Computed values

[DFT-r2SCAN] CoMn3Ba2As4 (C2/c, #15): net magnetic moment = 0.00 μB per atom
[DFT-HSE06] Sr4As2O (I4/mmm, #139): volume = 27.4 Å³ per atom